Simulation summary

crystal	symmetry	method	result
Y₃Ni₆Al₂	Im3̄m	DFT (r2SCAN)	bare intraband plasma frequency ħω_p 2.30 eV; position of the lowest plasmon resonance 14.00 eV; plasmonic FOM (−Re ε/Im ε) at 633 nm 0.50; solar energy absorption of an opaque layer 39 %; daylight transmission at 10 nm thickness 23 %; mean imaginary part of the interband dielectric function from 800 to 2500 nm 44
Rb₂KPuF₆	P2₁/c	DFT (r2SCAN)	formation enthalpy -3.41 eV per atom